## Ga$_2$BAlN$_3$P (space group Pm)
HSE06 results
remark: without LO-TO splitting
top optical phonon: 872 cm-1

## Ti$_3$O (space group R$\bar{3}$c)
MACE-MPA-0 (machine-learned potential) results
remark: without LO-TO splitting
top optical phonon: 380 cm-1